CaVO2 (R-3m)
functional: r²SCAN+U
bulk modulus: 148 GPa